crystal & symmetry & case & functional & remark & result \\
\hline
Li4NCl & R-3m & -1% biaxial strain in the (0001) plane & PET-OMAD-S (machine-learned potential) & - & volume 12 Å³/atom \\
GeSiO₄ & R-3m, No. 166 & - & WC & doubtful: it includes the strain energy of another functional's geometry & formation energy -2.1 eV/atom \\
calcium carbonate (CaCO₃) & Pnma, No. 62 & biaxially strained by +2.4% in the (001) plane, cell otherwise fixed & DFT-r2SCAN & - & mean electron effective mass 1.35 m_e \\
HfZrTi₂O₈ & Pmm2, No. 25 & - & SevenNet-l3i5 (machine-learned potential) & - & formation energy -3.0 eV/atom \\
MoWS₄ & - & two-dimensional structure, +4.5% in-plane uniaxial strain perpendicular to the shortest lattice vector & DFT-PBE & - & transverse strain in the plane -0.915 % \\
NiZnGa₂ & P-3m1, No. 164 & at p = 2 GPa & AM05 & - & density of states at the Fermi level 0.481 states/eV per atom; mean Fermi velocity 8.261 10⁵ m/s \\
W₅Ge₃Si₇ & Fmm2, No. 42 & - & SCAN & - & density of states within about 0.4 eV of the Fermi level 0.138 states/eV per atom \\
Li₂GaAlO₄ & Pc, No. 7 & (001) biaxial strain, ε = +2% & DFT-PBEsol & - & longest distance from O to its first shell of neighbours 2.062 Å; strain normal to the (001) plane -1.337 % \\